{"compound": "AgTaS3", "space_group": "Cmcm", "system": "point defect Zr_Ta, 1 of 6 replaced", "method": "DFT (PBE)", "substitution energy [eV]": -0.97}
{"compound": "Ge3Si3N8", "space_group": "R3", "system": "O substituting for N (next to 3 Si), 1 in 16", "method": "DFT (PBE)", "remark": "doubtful: it includes the strain energy of another functional's geometry", "substitution energy [eV]": 0.38}
{"compound": "TiTaSi4", "space_group": "P2_1/m", "system": "point defect V_Si⁰ (site 4 of 4), 24-atom cell, chemical potentials of the pure elements", "method": "r2SCAN meta-GGA", "formation energy E_f [eV]": 0.29}
{"compound": "monoclinic zirconium dioxide(001) surface", "system": "d_slab = 5.2 Å", "method": "MACE-MPA-0+D3(BJ) (machine-learned potential)", "E_surf [J m⁻²]": 1.27, "experiment": "ZrO2 (monoclinic, P21/c): mean surface energy 1.9 J/m² (surface enthalpy, derived from calorimetric data)"}
{"compound": "ordered W0.5Mo0.5O3", "space_group": "Pmn2_1", "system": "2D sheet, number of layers: 1", "method": "r²SCAN+rVV10", "remark": "doubtful", "ionisation energy [eV]": 8.51}
{"compound": "Zr2N(001) surface", "space_group": "P4_2/mnm", "system": "d_slab = 4.9 Å", "method": "DFT (PBEsol)", "E_surf [J m⁻²]": 2.38}
{"compound": "niobium iron antimonide (NbFeSb)", "space_group": "F-43m", "system": "(110)-oriented surface, d_slab = 10.4 Å", "method": "DFT-LDA", "remark": "doubtful: it includes the strain energy of another functional's geometry", "E_surf [J m⁻²]": 2.36}
{"compound": "CaHgF4", "space_group": "Cmmm", "method": "PET-MAD-S 1.6 (machine-learned potential)", "formation energy per atom [eV per atom]": -2.87}
{"compound": "BaSrRu2O6", "space_group": "Imm2", "system": "point defect V_Ru⁰, 30 atoms per supercell", "method": "DFT (PBE)", "average outward relaxation of the first-neighbor shell around the defect [Å]": 0.186, "largest displacement of a host atom [Å]": 0.299}
{"compound": "r-TiAl2(001) surface", "system": "d_slab = 6.0 Å", "method": "DFT (PBEsol)", "density of states at the Fermi level [states/eV per atom]": 0.341}
{"compound": "PdNiSi2(001) surface", "space_group": "P2_1/m", "system": "d_slab = 11.7 Å", "method": "DFT (PBEsol)", "near-Fermi-level density of states (DOS, window half-width ≈ 0.2 eV) [states/eV per atom]": 0.408}
{"compound": "ZrSnS4", "space_group": "P2/m", "system": "2D sheet, N = 2 layers", "method": "rev-vdW-DF2", "ionisation energy [eV]": 6.91}
{"compound": "InAl3AsPSb2", "space_group": "Cm", "method": "DFT (PBEsol)", "bulk modulus [GPa]": 61}
{"compound": "Ti2NbN3", "space_group": "I4/mmm", "method": "DFT (PBEsol)", "atomic volume [Å³ per atom]": 9.7}
{"compound": "ZrRe2", "space_group": "P63/mmc", "system": "(10-10) surface, 9.2 Å film", "method": "DFT (PBE)", "near-Fermi-level density of states (DOS, window half-width ≈ 0.2 eV) [states/eV per atom]": 1.003}
{"compound": "LaYNb2O8", "space_group": "C2", "system": "point defect V_O⁰ (site 3 of 4), 24 atoms per supercell", "method": "HSE06@PBE", "calculated largest gap near EF [eV]": 3.578, "calculated electronic gap between occupied and empty levels [eV]": 1.972}
{"compound": "ordered Cd0.5Mg0.5Cl2", "space_group": "C2/m", "system": "2D sheet, N = 3 layers", "method": "PBEsol+D3(BJ)", "E_vac − E_CBM [eV]": 3.88}
{"compound": "ordered Si2.5Ge0.5N4", "space_group": "R-3m", "method": "MACE-MPA-0 (machine-learned potential)", "alloy formation enthalpy from the Fd-3m parent compounds Si3N4 and Ge3N4 [meV atom⁻¹]": 26.05}
{"compound": "Na8TiSn3O12", "space_group": "C2", "method": "HSE06 hybrid DFT", "calculated E_gap [eV]": 4.49}
{"compound": "Heusler MnCo2Si", "system": "point defect Pt_Co, 1 of 16 replaced", "method": "DFT (PBEsol)", "near-Fermi-level density of states (DOS, window half-width ≈ 0.4 eV) [states/eV per atom]": 0.390, "DOS spin polarization near EF [%]": 46.23, "total spin magnetic moment of the cell [μB]": 41, "max. atomic spin moment ms [μB]": 3.044}
{"compound": "stishovite (SiO2)", "space_group": "P42/mnm", "system": "(100) surface, 10.6 Å film", "method": "DFT (PBE)", "E_surf [J m⁻²]": 0.98, "experiment": "SiO2 (phase not stated): mean surface energy 0.307 J/m² (silica)"}
{"compound": "HfZr2Se6", "space_group": "C2/m", "system": "2D sheet, N = 2 layers", "method": "PBE+D3(BJ)", "E_vac − E_CBM [eV]": 5.17}
{"compound": "Mg14AgSb", "space_group": "P-6m2", "system": "point defect V_Mg⁰ (next to 2 Ag and 10 Mg), 32-atom cell, chemical potentials of the pure elements", "method": "r2SCAN meta-GGA", "remark": "doubtful", "formation energy E_f [eV]": 0.71}
{"compound": "Ru2Rh", "space_group": "C2/c", "method": "DFT (PBEsol)", "near-Fermi-level density of states (DOS, window half-width ≈ 0.2 eV) [states/eV per atom]": 0.833}